r²SCAN on HSE06 geometries run on bixbyite yttrium oxide, N atom occupying an O lattice site, charge 0, spin 1/2, about C1 symmetry, nucleus: Y with 5 O at 2.22 to 2.33 Å and 1 N at 2.42 Å, 2.42 Å from the atom with the most spin (remark: the isotropic part lacks core polarization) finished: isotropic hyperfine constant a of yttrium-89 = -27.1 MHz, A_dip(⁸⁹Y) (A∥ = A_iso + 2A_dip) = -8.10 MHz